Relaxed structures from a DFT study of these cases:
- an O vacancy with added Cl near the interface of amorphous HfO2 on amorphous SiO2
- an O vacancy near the interface of amorphous HfO2 on amorphous SiO2

They can include metastable forms and reference structures, such as a clean host or a free molecule. Learned potentials proposed many of the starting structures, and made any amorphous part.

A periodic cell (ClHf40O149Si35, charge +2, net moment 1 μB), relaxed in r2SCAN:
225
Lattice="11 0 0 0 11 0 0 0 24.3671" pbc="T T T"
O 3.87 5.852 0.016
Si 8.029 2.336 0.142
O 7.027 3.629 0.101
Hf 8.007 7.353 0.116
Hf 3.241 10.708 0.239
O 0.747 8.595 0.489
O 1.145 3.279 0.625
O 7.079 1.196 0.892
Hf 4.32 7.572 0.914
O 9.338 2.79 1.037
Hf 10.559 4.672 1.111
O 1.528 0.217 1.333
O 8.7 5.746 1.336
O 6.23 8.053 1.259
Hf 10.775 10.203 1.253
O 9.041 8.651 1.455
Hf 7.333 10.074 1.512
O 3.939 0.843 1.865
O 3.412 9.25 1.89
O 9.121 0.148 2.011
Hf 2.209 2.087 2.068
O 4.147 3.315 2.404
O 0.578 5.924 2.362
Hf 5.671 1.919 2.535
O 3.403 6.698 2.509
O 7.401 2.937 2.903
O 5.861 10.799 2.875
O 0.278 1.682 3.026
Hf 7.812 4.917 3.018
O 0.235 9.095 3.007
Hf 9.3 1.914 3.092
O 9.794 4.164 3.208
Hf 1.677 7.649 3.314
O 7.662 9.257 3.387
O 1.768 3.642 3.544
O 5.874 5.445 3.466
Hf 3.728 10.464 3.497
Hf 3.882 4.964 3.569
Hf 9.396 8.291 3.553
O 2.577 1.035 3.94
O 8.249 6.653 4.059
Hf 0.316 5.08 4.33
O 8.284 0.639 4.419
O 5.451 1.717 4.513
O 2.8 8.803 4.517
O 10.945 7.137 4.59
O 2.211 6.008 4.675
Hf 6.707 10.249 4.835
Hf 1.129 1.994 4.992
O 10.022 2.409 5.188
O 4.716 10.303 5.216
O 3.971 3.969 5.348
O 7.566 4.447 5.262
Hf 6.613 6.359 5.409
O 6.192 8.321 5.381
O 9.328 8.982 5.512
O 0.335 0.194 5.661
O 4.582 6.397 5.669
O 1.329 3.923 5.837
O 10.143 5.309 6.05
Hf 9.285 0.372 6.15
Hf 4.546 2.201 6.187
Hf 4.219 8.487 6.169
Hf 8.935 3.683 6.454
O 2.549 1.701 6.559
Hf 2.921 5.321 6.611
Hf 9.902 7.311 6.563
O 7.39 10.668 6.725
O 7.907 6.686 7.01
O 8.503 1.859 7.232
O 2.951 9.918 7.196
Hf 1.006 10.177 7.209
O 0.623 8.188 7.255
O 4.995 0.695 7.512
O 6.1 2.927 7.453
O 3.275 7.117 7.595
O 0.216 3.083 7.746
O 9.983 10.401 7.849
O 1.292 5.621 7.897
O 5.142 8.845 7.941
O 3.522 3.795 7.97
Hf 6.888 0.962 8.232
O 8.914 4.372 8.352
Hf 1.99 2.296 8.473
O 5.646 5.761 8.46
O 1.122 0.456 8.784
O 9.763 6.793 8.887
Hf 1.714 7.42 8.948
Hf 4.091 10.473 8.904
Hf 5.328 3.836 9.048
Hf 10.855 4.649 9.019
Hf 7.763 6.099 9.039
Hf 4.776 7.458 9.356
O 3.531 1.494 9.572
O 3.106 8.829 9.558
O 6.133 10.514 9.569
O 8.524 1.028 9.693
O 6.83 7.701 9.753
Hf 10.235 10.751 9.836
O 0.432 8.894 9.878
O 6.069 2.166 10.072
O 1.427 3.48 10.104
O 7.06 4.471 10.083
O 3.17 6.407 10.213
O 0.665 6.119 10.341
Hf 8.096 2.798 10.636
O 9.04 9.262 10.682
O 9.928 3.697 10.756
Hf 10.305 7.594 10.896
Hf 7.029 9.398 10.955
O 10.842 0.957 11.268
O 8.608 6.418 11.318
O 5.025 8.389 11.303
O 4.06 10.701 11.347
Hf 4.251 1.665 11.517
Cl 4.341 4.201 11.517
Hf 0.439 2.737 11.719
Hf 2.207 5.814 11.883
O 7.307 10.844 12.246
Si 4.195 9.385 12.288
O 2.418 1.868 12.43
O 0.845 7.27 12.416
O 7.928 2.398 12.499
Si 8.253 6.817 12.85
O 7.172 8.053 12.826
O 0.978 4.478 12.89
O 2.767 9.044 12.939
O 5.501 1.582 13
Si 7.065 1.168 13.134
O 9.63 7.605 13.296
O 3.373 6.33 13.384
O 5.221 9.63 13.543
Si 1.797 1.515 13.938
O 0.445 2.427 13.887
O 7.786 5.698 13.868
Si 0.139 7.287 13.905
O 1.39 10.973 14.028
Si 6.305 8.605 14.165
Si 2.001 9.513 14.306
O 9.583 3.984 14.502
Si 0.213 4.23 14.477
O 7.536 0.911 14.648
O 4.918 4.681 14.747
O 0.227 5.927 14.691
Si 4.329 6.199 14.672
O 5.553 7.291 14.69
O 0.759 8.545 14.667
O 2.887 1.914 15.017
Si 8.351 4.814 15.136
O 7.391 9.315 15.126
O 3.053 9.512 15.505
O 7.164 3.901 15.747
Si 7.935 10.771 15.702
O 0.796 3.894 15.962
Si 5.569 3.914 16.042
O 3.534 6.449 16.062
O 9.511 10.883 16.088
O 5.046 2.399 16.281
O 8.83 5.842 16.297
Si 3.523 1.913 16.516
O 0.526 1.389 16.872
Si 3.499 9.905 17.002
O 7.229 0.053 17.11
O 5.077 9.69 17.147
O 3.318 0.487 17.215
Si 1.048 2.914 17.223
Si 10.191 0.603 17.39
O 2.654 2.927 17.426
O 5.041 4.715 17.361
Si 4.246 6.128 17.49
O 5.416 7.19 17.781
Si 8.983 5.784 17.913
O 9.29 1.74 18.135
O 2.696 9.001 18.051
Si 6.275 10.214 18.077
O 8.902 4.256 18.388
O 10.314 6.558 18.4
O 10.47 10.501 18.547
O 0.32 3.341 18.607
O 3.144 6.385 18.643
O 7.767 6.461 18.672
O 7.015 8.935 18.732
Si 6.533 7.409 18.911
Si 9.76 3.048 18.977
Si 2.686 7.859 19.198
O 5.906 0.181 19.314
Si 10.685 7.249 19.818
O 1.206 7.739 19.751
Si 9.879 10.182 20.031
O 9.808 8.574 20.171
O 8.411 10.81 20.264
O 5.961 7.055 20.378
O 3.688 8.36 20.386
Si 6.941 0.423 20.535
O 9.523 2.887 20.58
O 7.066 2.008 20.778
O 10.462 6.164 21.018
O 10.867 10.866 21.135
Si 4.711 7.489 21.298
Si 8.232 2.806 21.56
O 3.859 6.222 21.821
O 6.298 10.747 21.846
O 7.678 4.266 21.98
O 1.001 7.496 22.528
O 5.366 8.363 22.516
Si 0.364 0.288 22.601
O 0.899 1.838 22.639
Si 10.633 6.563 22.584
O 2.514 4.071 22.83
O 5.124 4.152 22.775
O 8.512 2.024 22.982
Si 3.805 5.075 22.97
Si 6.1 9.717 23.036
O 1.684 10.254 22.955
O 9.375 7.41 23.104
Si 6.627 4.575 23.182
Si 1.569 8.626 23.489
Si 1.87 2.776 23.555
O 6.725 6.103 23.628
O 10.793 5.339 23.651
O 7.484 9.38 23.834
O 10.363 10.936 23.794
O 3.145 8.578 23.871
O 2.98 1.772 24.19
O 5.189 10.37 24.216

A periodic cell (ClHf40O149Si35, charge +3), relaxed in r2SCAN:
225
Lattice="11 0 0 0 11 0 0 0 24.3671" pbc="T T T"
O 3.846 5.835 0.041
Si 7.99 2.341 0.122
O 6.995 3.64 0.093
Hf 7.968 7.364 0.079
Hf 3.214 10.703 0.233
O 0.702 8.596 0.478
O 1.105 3.283 0.638
O 7.038 1.205 0.881
Hf 4.274 7.553 0.94
O 9.3 2.794 1.022
Hf 10.512 4.671 1.092
Hf 10.741 10.204 1.246
O 1.502 0.201 1.337
O 8.661 5.756 1.313
O 6.184 8.054 1.256
O 8.998 8.647 1.447
Hf 7.288 10.072 1.493
O 3.898 0.839 1.87
O 3.381 9.239 1.899
O 9.073 0.142 1.998
Hf 2.155 2.07 2.066
O 4.083 3.31 2.438
O 0.534 5.891 2.403
Hf 5.628 1.916 2.505
O 3.332 6.681 2.549
O 7.348 2.945 2.883
O 5.819 10.797 2.865
O 0.228 1.637 3.013
Hf 7.75 4.923 2.969
O 0.201 9.068 3.005
Hf 9.259 1.915 3.065
O 9.724 4.165 3.184
Hf 1.617 7.628 3.36
O 7.626 9.269 3.385
O 5.818 5.465 3.452
Hf 9.345 8.28 3.521
Hf 3.689 10.45 3.489
O 1.677 3.58 3.647
Hf 3.849 4.958 3.595
O 2.532 1.005 3.93
O 8.198 6.65 4.034
Hf 0.248 5.024 4.326
O 8.254 0.654 4.416
O 5.457 1.705 4.501
O 2.763 8.78 4.549
O 10.901 7.116 4.596
O 2.142 5.921 4.758
Hf 6.661 10.278 4.811
Hf 1.106 1.969 4.979
O 10.001 2.457 5.15
O 7.475 4.454 5.239
O 4.668 10.325 5.227
O 3.941 3.963 5.383
Hf 6.586 6.38 5.388
O 6.154 8.345 5.378
O 9.302 8.982 5.495
O 0.308 0.17 5.656
O 4.548 6.412 5.663
O 10.071 5.295 6.019
Hf 9.265 0.321 6.126
O 1.188 3.821 6.139
Hf 4.567 2.19 6.166
Hf 4.197 8.508 6.179
Hf 8.845 3.679 6.403
O 2.571 1.681 6.529
Hf 9.892 7.318 6.53
Hf 2.935 5.342 6.645
O 7.357 10.678 6.71
O 7.895 6.683 6.998
O 8.57 1.833 7.232
O 0.615 8.183 7.246
Hf 0.979 10.174 7.215
O 0.442 3.299 7.309
O 2.93 9.932 7.256
O 6.162 2.929 7.438
O 4.998 0.728 7.547
O 3.289 7.128 7.625
O 9.943 10.35 7.846
O 1.292 5.665 7.906
O 3.55 3.787 7.997
O 5.15 8.839 7.955
Hf 6.919 0.961 8.226
O 8.982 4.337 8.318
Hf 2.106 2.235 8.466
O 5.648 5.763 8.454
O 0.994 0.552 8.732
O 9.771 6.77 8.89
Hf 4.155 10.444 8.932
Hf 5.369 3.836 9.032
Hf 10.867 4.74 9.01
Hf 7.774 6.108 9.022
Hf 1.721 7.461 8.967
Hf 4.783 7.445 9.372
O 3.512 1.434 9.59
O 3.119 8.84 9.592
O 6.191 10.509 9.562
O 8.528 1.057 9.694
O 6.843 7.69 9.757
Hf 10.207 10.768 9.831
O 1.287 3.401 9.92
O 0.428 8.915 9.868
O 6.051 2.172 10.101
O 7.093 4.468 10.054
O 3.155 6.429 10.231
O 0.658 6.131 10.353
Hf 8.11 2.807 10.665
O 9.04 9.268 10.697
O 9.921 3.733 10.768
Hf 10.303 7.614 10.919
Hf 7.034 9.39 10.985
O 10.815 0.966 11.278
O 8.62 6.43 11.32
O 5.039 8.381 11.309
O 4.132 10.703 11.357
Hf 4.303 1.67 11.543
Cl 4.293 4.201 11.458
Hf 0.436 2.742 11.689
Hf 2.228 5.896 11.941
O 7.305 10.861 12.247
Si 4.218 9.383 12.303
O 2.431 1.881 12.392
O 0.842 7.326 12.419
O 7.931 2.406 12.524
O 1.016 4.494 12.842
O 7.178 8.048 12.838
Si 8.254 6.809 12.856
O 2.776 9.061 12.927
O 5.513 1.595 13.042
Si 7.079 1.171 13.165
O 9.629 7.6 13.305
O 3.433 6.364 13.397
O 5.24 9.615 13.559
O 0.464 2.453 13.85
Si 1.817 1.535 13.912
O 7.779 5.681 13.856
Si 0.14 7.312 13.918
O 1.404 10.994 14.004
Si 6.329 8.601 14.194
Si 2.009 9.535 14.3
O 9.606 4.008 14.467
Si 0.236 4.236 14.457
O 7.551 0.902 14.67
O 4.946 4.681 14.75
O 0.28 5.935 14.662
Si 4.369 6.201 14.701
O 5.593 7.29 14.739
O 0.759 8.575 14.669
O 2.905 1.932 14.992
Si 8.364 4.808 15.127
O 7.429 9.311 15.131
O 3.067 9.52 15.488
O 7.186 3.89 15.748
Si 7.965 10.762 15.723
O 0.807 3.895 15.942
Si 5.59 3.911 16.05
O 3.537 6.437 16.066
O 9.542 10.889 16.086
O 5.058 2.398 16.278
O 8.848 5.845 16.275
Si 3.531 1.918 16.503
O 0.541 1.399 16.872
Si 3.509 9.908 16.991
O 7.27 0.021 17.137
O 5.091 9.706 17.125
O 3.314 0.49 17.193
Si 1.058 2.926 17.217
Si 10.208 0.614 17.395
O 2.666 2.939 17.408
O 5.059 4.72 17.364
Si 4.231 6.115 17.505
O 5.369 7.204 17.814
Si 8.974 5.796 17.898
O 2.707 8.99 18.028
O 9.303 1.754 18.128
Si 6.274 10.209 18.087
O 8.904 4.27 18.376
O 10.294 6.585 18.388
O 0.326 3.363 18.595
O 3.105 6.362 18.637
O 7.737 6.46 18.631
O 10.473 10.512 18.554
O 6.979 8.93 18.776
Si 6.508 7.398 18.928
Si 9.766 3.065 18.969
Si 2.674 7.851 19.18
O 5.891 0.195 19.305
O 1.192 7.761 19.738
Si 10.672 7.267 19.807
Si 9.864 10.193 20.029
O 9.791 8.585 20.172
O 8.397 10.826 20.258
O 5.952 7.016 20.397
O 3.684 8.345 20.363
Si 6.926 0.442 20.525
O 9.517 2.907 20.573
O 7.054 2.029 20.756
O 10.45 6.172 21.002
O 10.848 10.87 21.141
Si 4.694 7.483 21.295
Si 8.218 2.821 21.541
O 3.829 6.238 21.847
O 6.284 10.779 21.845
O 7.659 4.277 21.974
O 0.984 7.495 22.523
O 5.338 8.386 22.496
Si 0.344 0.294 22.603
O 0.875 1.844 22.646
Si 10.614 6.566 22.568
O 2.483 4.079 22.845
O 5.094 4.152 22.769
O 8.483 2.032 22.968
Si 3.778 5.077 22.98
Si 6.068 9.736 23.019
O 1.665 10.257 22.963
O 9.353 7.409 23.09
Si 6.597 4.58 23.164
Si 1.542 8.624 23.489
Si 1.839 2.783 23.563
O 10.768 5.344 23.644
O 6.687 6.11 23.611
O 7.449 9.386 23.826
O 10.342 10.947 23.798
O 3.117 8.57 23.889
O 2.941 1.778 24.213
O 5.163 10.386 24.211

A periodic cell (ClHf40O149Si35, charge +3), relaxed in r2SCAN:
225
Lattice="11 0 0 0 11 0 0 0 24.3671" pbc="T T T"
O 6.927 3.478 0.11
Hf 8.03 7.363 0.097
Si 8.05 2.296 0.199
Hf 3.252 10.704 0.217
O 1.18 3.314 0.544
O 0.85 8.55 0.544
Hf 4.292 7.559 0.822
O 7.32 1.099 1.104
O 9.303 2.889 1.09
Hf 10.562 4.656 1.123
O 6.193 8.053 1.242
Hf 10.776 10.208 1.215
O 1.559 0.244 1.343
O 8.958 8.876 1.406
O 8.727 5.935 1.51
Hf 7.054 9.969 1.484
O 3.988 0.895 1.82
O 3.435 9.282 1.827
Hf 2.329 2.114 1.919
O 0.611 5.86 2.335
O 9.71 0.363 2.4
O 3.435 6.712 2.427
O 4.078 3.388 2.561
Hf 5.625 1.963 2.751
O 0.361 2.132 2.904
O 0.205 9.053 2.941
O 7.3 3.115 2.966
O 5.72 10.794 2.95
Hf 9.121 2.048 3.184
Hf 7.863 5.104 3.214
Hf 1.617 7.601 3.173
O 1.182 3.314 3.32
O 9.731 4.218 3.294
O 7.54 9.271 3.343
Hf 9.333 8.393 3.489
Hf 3.617 10.459 3.49
O 5.972 5.641 3.617
Hf 4.053 5.173 3.681
O 2.499 1.092 3.878
O 8.036 0.735 4.393
Hf 0.259 5.099 4.404
O 8.338 6.761 4.375
O 2.727 8.755 4.435
O 2.182 5.943 4.522
O 10.913 7.163 4.497
O 5.365 1.725 4.658
Hf 6.573 10.2 4.879
Hf 1.144 1.993 5.103
O 9.973 2.361 5.168
O 4.576 10.255 5.23
O 3.867 3.893 5.281
O 9.275 9.173 5.367
O 7.582 4.502 5.455
O 6.093 8.253 5.451
O 4.464 6.316 5.58
O 0.248 0.215 5.654
O 1.282 3.927 5.729
Hf 6.548 6.306 5.786
Hf 9.146 0.378 6.079
O 10.111 5.354 6.083
Hf 4.087 8.428 6.143
Hf 9.792 7.371 6.326
Hf 4.459 2.258 6.369
O 2.428 1.631 6.644
Hf 9.001 3.661 6.589
Hf 2.784 5.191 6.558
O 7.262 10.696 6.718
O 8.006 6.892 7.141
O 0.443 8.206 7.141
O 8.367 1.869 7.191
Hf 0.825 10.225 7.247
O 2.747 9.741 7.354
O 3.199 7.034 7.493
O 4.862 0.625 7.562
O 5.942 2.951 7.589
O 1.219 5.591 7.846
O 9.82 10.437 7.816
O 0.056 3.069 7.926
O 3.44 3.716 7.909
O 5.038 8.804 7.91
O 5.84 5.776 8.09
Hf 6.756 1.021 8.27
O 8.842 4.357 8.469
Hf 1.862 2.279 8.555
Hf 1.611 7.481 8.696
O 0.923 0.492 8.805
Hf 4.03 10.352 8.952
Hf 10.867 4.676 9.113
Hf 7.859 6.151 9.12
O 9.886 6.671 9.077
Hf 5.168 4.092 9.196
Hf 4.798 7.352 9.333
O 3.369 1.36 9.577
O 6.092 10.505 9.586
O 8.42 1.147 9.684
O 6.815 7.701 9.722
O 3.108 8.501 9.663
O 0.401 8.962 9.749
Hf 10.09 10.817 9.827
O 3.778 5.729 10.005
O 5.922 2.275 10.073
O 1.447 3.54 10.192
O 6.911 4.64 10.172
O 0.995 6.244 10.262
Hf 8.014 2.937 10.605
O 9.041 9.228 10.662
O 9.906 3.749 10.845
Hf 10.434 7.626 10.901
Hf 7.021 9.368 10.97
O 4.013 10.577 11.245
O 10.756 0.971 11.268
O 8.682 6.463 11.32
O 5.041 8.29 11.295
Hf 4.221 1.574 11.466
Hf 0.402 2.717 11.773
Hf 2.355 5.653 11.786
Cl 4.378 3.992 11.918
Si 4.193 9.308 12.248
O 7.43 10.839 12.192
O 2.369 1.752 12.397
O 7.814 2.447 12.436
O 0.935 7.153 12.397
O 7.244 8.074 12.827
O 5.473 1.38 12.937
O 1.123 4.448 12.894
Si 8.338 6.852 12.857
O 2.774 9.043 12.939
Si 7.068 1.14 13.071
O 3.444 6.361 13.279
O 9.73 7.62 13.278
O 5.266 9.618 13.448
Si 1.806 1.476 13.934
O 0.461 2.417 13.895
O 7.854 5.741 13.877
Si 0.236 7.233 13.878
Si 6.336 8.621 14.14
O 1.374 10.945 14.089
Si 2.031 9.495 14.318
O 9.62 3.973 14.42
Si 0.257 4.206 14.484
O 7.576 0.939 14.583
Si 4.357 6.221 14.606
O 4.954 4.711 14.714
O 0.276 5.884 14.685
O 5.58 7.312 14.659
O 0.831 8.482 14.671
O 2.896 1.933 14.99
Si 8.403 4.794 15.105
O 7.385 9.357 15.117
O 3.113 9.518 15.489
O 7.191 3.906 15.709
Si 7.933 10.82 15.673
O 0.764 3.862 15.991
Si 5.594 3.942 16.009
O 3.543 6.47 15.989
O 9.499 10.913 16.096
O 5.053 2.434 16.252
O 8.931 5.751 16.299
Si 3.533 1.943 16.49
O 0.532 1.369 16.922
Si 3.504 9.934 16.994
O 7.189 0.14 17.055
O 3.326 0.516 17.187
O 5.074 9.714 17.169
Si 1.051 2.899 17.254
O 5.061 4.758 17.319
Si 10.181 0.6 17.413
O 2.661 2.941 17.417
Si 4.252 6.165 17.426
O 5.411 7.235 17.735
Si 9.011 5.75 17.916
O 2.663 9.043 18.03
Si 6.294 10.263 18.043
O 9.294 1.734 18.184
O 10.337 6.528 18.414
O 8.898 4.257 18.489
O 10.424 10.466 18.549
O 0.33 3.333 18.642
O 3.141 6.42 18.574
O 7.772 6.486 18.574
O 7.07 8.977 18.645
Si 6.561 7.457 18.829
Si 9.774 3.037 19.029
Si 2.681 7.881 19.155
O 5.935 0.206 19.303
Si 10.703 7.23 19.82
O 1.219 7.737 19.761
Si 9.859 10.145 20.036
O 9.806 8.538 20.189
O 6.013 7.134 20.32
O 3.699 8.38 20.338
O 8.398 10.768 20.33
Si 6.937 0.417 20.549
O 9.553 2.849 20.638
O 7.086 1.991 20.846
O 10.481 6.144 21.029
O 10.867 10.832 21.125
Si 4.729 7.494 21.218
Si 8.267 2.77 21.62
O 3.894 6.198 21.698
O 6.22 10.738 21.831
O 7.724 4.23 22.064
O 5.348 8.318 22.505
Si 0.343 0.283 22.581
O 0.896 1.826 22.6
Si 10.642 6.547 22.586
O 1.016 7.469 22.552
O 2.52 4.062 22.715
O 5.132 4.158 22.746
Si 3.804 5.075 22.862
O 8.544 1.978 23.047
Si 6.087 9.678 22.995
O 1.655 10.254 22.98
O 9.406 7.426 23.116
Si 6.627 4.509 23.23
Si 1.871 2.792 23.472
Si 1.581 8.615 23.49
O 10.741 5.33 23.671
O 6.772 6.024 23.739
O 3.174 8.62 23.803
O 7.462 9.329 23.782
O 10.336 10.95 23.78
O 2.986 1.793 24.144
O 3.819 5.875 24.268
O 5.252 10.336 24.264

A periodic cell (ClHf40O149Si35, charge +4, net moment 1 μB), relaxed in r2SCAN:
225
Lattice="11 0 0 0 11 0 0 0 24.3671" pbc="T T T"
O 0.173 9.14 0.028
O 5.172 10.187 0.012
Hf 7.97 7.272 0.075
Si 7.898 2.251 0.213
O 6.906 3.56 0.251
O 1.22 3.223 0.545
Hf 4.204 7.695 0.788
O 6.959 1.106 0.976
O 9.274 2.674 1.014
O 1.663 0.311 1.069
Hf 10.593 4.601 1.068
O 8.733 5.644 1.25
O 6.124 8.027 1.273
O 8.838 8.496 1.49
Hf 7.192 9.907 1.54
Hf 10.852 10.528 1.49
O 3.947 0.829 1.733
O 9.003 0.056 2.018
Hf 2.236 2.087 2.042
O 3.142 9.019 2.136
O 0.599 5.862 2.283
O 4.145 3.267 2.414
O 3.452 6.575 2.369
Hf 5.646 1.837 2.582
O 0.189 1.299 2.818
O 0.271 9.008 2.786
O 7.364 2.888 2.927
Hf 7.868 4.862 2.926
O 5.714 10.662 2.924
Hf 9.234 1.843 3.088
O 9.799 4.078 3.14
Hf 1.817 7.61 3.253
O 1.52 3.403 3.424
O 5.983 5.458 3.415
Hf 4.054 5.001 3.511
Hf 9.369 8.26 3.467
O 7.6 9.223 3.457
Hf 3.704 10.349 3.521
O 2.572 0.954 3.846
O 8.295 6.6 4.003
Hf 0.363 4.99 4.245
O 8.241 0.601 4.422
O 2.267 5.868 4.515
O 10.995 7.114 4.493
O 5.512 1.54 4.586
O 2.797 8.665 4.687
Hf 6.636 10.25 4.893
Hf 1.161 1.915 4.967
O 10.081 2.334 5.058
O 3.979 3.785 5.186
O 7.571 4.392 5.266
Hf 6.698 6.289 5.392
O 9.372 8.995 5.446
O 4.607 10.235 5.361
O 4.586 6.288 5.485
O 6.171 8.27 5.466
O 0.373 0.102 5.571
O 1.4 3.817 5.791
O 10.17 5.224 5.905
Hf 9.329 0.206 6.097
Hf 4.568 2.139 6.22
Hf 4.263 8.333 6.207
Hf 9.005 3.598 6.346
Hf 2.965 5.196 6.446
Hf 10.07 7.293 6.379
O 2.518 1.414 6.561
O 7.389 10.622 6.741
O 8.09 6.722 6.865
O 8.582 1.787 7.125
O 0.627 8.407 7.058
Hf 1.181 10.392 7.253
O 6.081 2.805 7.419
O 0.42 3.103 7.548
O 1.226 5.806 7.536
O 3.492 6.86 7.626
O 3.613 3.716 7.713
O 4.862 0.657 7.831
O 2.917 9.443 7.776
O 10.239 10.622 7.878
O 5.903 5.676 8.135
O 5.219 8.664 8.081
Hf 7.037 1.02 8.28
O 9.046 4.283 8.266
Hf 2.195 2.33 8.487
Hf 1.785 7.562 8.574
Hf -0.001 4.725 8.833
Hf 7.874 6.015 8.813
O 9.875 6.744 8.822
O 1.416 0.541 8.948
Hf 5.348 3.784 9.144
Hf 4.466 10.236 9.073
Hf 4.996 7.122 9.373
O 6.483 10.421 9.518
O 8.754 1.13 9.626
O 0.634 8.995 9.72
O 1.298 3.471 9.834
O 6.989 7.496 9.841
O 6.391 2.18 9.917
O 3.789 2.386 9.852
Hf 10.454 10.906 9.906
O 7.15 4.535 10.014
O 1.007 6.228 10.034
O 3.135 7.688 10.109
O 4.149 5.336 10.245
Hf 8.282 2.903 10.559
Hf 10.49 7.583 10.662
O 9.294 9.326 10.673
O 10.018 4.026 10.769
Hf 7.289 9.306 10.975
O 5.127 8.673 11.09
O 4.073 10.881 11.151
O 10.976 1.242 11.255
Hf 2.572 6.165 11.617
O 8.934 6.621 11.568
Hf 4.13 1.87 11.745
Hf 0.546 3.096 11.679
Cl 5.092 4.196 12.061
O 1.902 4.478 12.158
Si 4.254 9.567 12.178
O 7.415 10.831 12.195
O 0.745 7.158 12.319
O 8.009 2.421 12.395
O 2.353 1.815 12.603
O 2.777 9.361 12.816
O 7.298 8.103 12.901
Si 7.173 1.188 13.044
O 5.58 1.527 12.977
Si 8.424 6.882 13.068
O 3.542 6.676 13.292
O 5.259 9.674 13.449
O 7.757 5.683 13.904
Si 0.255 7.099 13.892
O 9.68 7.471 13.908
O 0.496 2.8 13.966
O 1.159 0.016 14.117
Si 1.645 1.559 14.064
Si 6.349 8.704 14.165
Si 1.98 9.592 14.248
O 0.46 5.569 14.44
O 7.638 1.024 14.572
O 1.034 8.325 14.587
Si 4.326 6.419 14.678
O 4.772 4.852 14.802
O 5.631 7.411 14.774
O 9.399 3.932 14.854
Si 10.991 4.092 14.966
O 7.38 9.468 15.127
O 2.651 1.935 15.218
Si 8.174 4.905 15.283
O 3.026 9.724 15.445
Si 7.904 10.917 15.697
O 6.963 4.058 15.905
Si 5.362 4.058 16.105
O 3.501 6.709 16.05
O 9.457 10.988 16.157
O 4.879 2.53 16.286
O 0.515 3.866 16.447
O 8.72 5.948 16.396
Si 3.419 1.963 16.655
O 5.063 9.656 17.02
Si 3.492 9.962 16.97
O 7.093 0.233 17.051
O 0.485 1.313 17.164
O 3.381 0.523 17.329
O 4.776 4.825 17.408
Si 10.067 0.592 17.538
Si 4.069 6.276 17.521
Si 0.967 2.818 17.614
O 2.572 2.909 17.658
Si 8.892 5.836 18.009
O 5.248 7.252 18.001
O 2.674 9.083 18.031
Si 6.246 10.215 17.955
O 9.178 1.748 18.266
O 8.976 4.298 18.439
O 7.129 8.939 18.439
O 10.177 6.701 18.458
O 2.89 6.49 18.604
O 10.185 10.401 18.624
O 7.606 6.375 18.786
Si 6.522 7.52 18.928
O 0.259 3.172 19.019
Si 9.638 3.033 19.15
Si 2.559 7.975 19.203
O 5.751 10.996 19.286
O 1.069 7.985 19.758
Si 10.611 7.332 19.877
Si 9.623 10.148 20.121
O 3.558 8.369 20.44
O 9.661 8.556 20.38
O 8.138 10.689 20.402
O 6.057 7.532 20.482
Si 6.663 0.297 20.581
O 9.218 2.867 20.7
O 6.766 1.882 20.854
O 10.556 6.159 21.012
O 10.568 0.006 21.139
Si 4.661 7.532 21.283
Si 7.917 2.706 21.634
O 4.018 6.085 21.579
O 5.95 10.608 21.872
O 7.367 4.155 22.083
Si 0.271 0.453 22.487
O 0.75 1.998 22.535
Si 10.668 6.518 22.588
O 0.996 7.526 22.612
O 2.353 4.212 22.664
O 5.088 8.254 22.719
O 1.59 10.428 22.661
Si 3.675 5.155 22.866
O 8.257 1.902 23.033
O 4.895 4.108 23.061
O 9.333 7.253 23.083
Si 5.987 9.581 23.088
Si 1.376 8.892 23.333
Si 1.839 2.871 23.387
Si 6.425 4.502 23.355
O 10.864 5.286 23.63
O 3.066 1.855 23.737
O 10.364 0.14 23.839
O 6.567 6.034 23.77
O 7.423 9.267 23.763
O 2.844 8.882 24.007
O 3.572 6.128 24.144
Hf 3.294 10.98 24.327
